{"formula": "(Mg, Zr)-codoped w-AlN with Mg on 8.33% and Zr on 8.33% of cation sites", "case": "(0001) film, in-plane biaxial strain +1%, a single quasi-random Al40Mg4Zr4N48 configuration", "xc": "GGA-PBEsol", "remark": "not checked against measurements", "c-axis longitudinal acoustic velocity with piezoelectric stiffening [km s⁻¹]": 9.28}
{"formula": "wurtzite AlN with Lu on 16.7% of the cation sites", "case": "(0001) film at -1% biaxial strain, one quasi-random Al40Lu8N48 cell", "xc": "LDA", "remark": "not checked against measurements", "c-axis longitudinal acoustic velocity with piezoelectric stiffening [km s⁻¹]": 8.17}
{"formula": "Mg,O-codoped wurtzite GaN with 8.33% of the cation sites occupied by Mg and 8.33% of the anion sites by O", "case": "relaxed lattice parameters and positions (zero stress), one Ga44Mg4N44O4 SQS, no configurational averaging", "xc": "GGA-PBEsol", "remark": "not checked against measurements", "c-axis longitudinal acoustic velocity with piezoelectric stiffening [km s⁻¹]": 7.81}
{"formula": "(Be, Hf)-codoped w-GaN with Be on 25% and Hf on 25% of cation sites", "case": "relaxed lattice parameters and positions (zero stress), one Ga24Be12Hf12N48 SQS, no configurational averaging", "xc": "r2SCAN+rVV10", "remark": "not checked against measurements", "c-axis longitudinal acoustic velocity with piezoelectric stiffening [km s⁻¹]": 6.25}